{"formula": "WSe2", "case": "recoiling W atom, 2H polytype, bonded to 6 Se, 150-atom cell at 0 K, at r2SCAN+rVV10's lattice, kicked about 3° off [-1010], 38° from pointing at a bonded neighbour, on a line that passes 1.6 Å from the W atom 2.9 Å ahead, one trajectory after a recoil of 42.8 eV", "xc": "r2SCAN molecular dynamics", "distance of the struck atom from its site (at 1060.85 fs) [Å]": 3.17, "distance of the struck atom from its site (at 1585.16 fs) [Å]": 3.04}
{"formula": "bare Al(111)", "case": "ordered monolayer of the alkyne C12H5F17 (R-C≡CH → RCC* + ½ H2, R = 1H,1H,2H,2H-perfluorodecyl), 3.63 molecules per nm², 1 per cell", "xc": "BEEF-vdW on rev-vdW-DF2 geometries", "remark": "not checked against measurements; a thicker slab binds a little more weakly", "reaction energy per molecule (from the uncoated surface and the gas, negative if favourable) [eV]": -1.22}
{"formula": "4-atom titanium cluster supported on β-Si3N4(10-10) bearing 4.5 NH2 and 4.5 NH per square nanometre", "case": "most favorable adsorption geometry found, cluster unreacted with the surface", "xc": "rev-vdW-DF2", "remark": "the same calculation in r2SCAN+rVV10 missed its lab check; may include a change of the surface itself; rests on an intact structure that is metastable against reacting with the surface", "binding energy per atom against isolated adatoms (positive if bound) [eV]": 1.71, "energy to detach one atom as an isolated adatom [eV]": 2.32}
{"formula": "CF_ads → C_ads + F_ads on Ru(0001) (N precoverage = 5.9 nm⁻²)", "case": "A = 1.02 nm²", "xc": "rev-vdW-DF2", "C-F distance in the transition state (breaking bond) [Å]": 1.94, "magnitude of the transition state's imaginary frequency (rigid slab) [cm-1]": 203, "net Bader charge on the adsorbate in the transition state [e]": -0.82, "zero-point correction to the forward barrier [eV]": -0.04}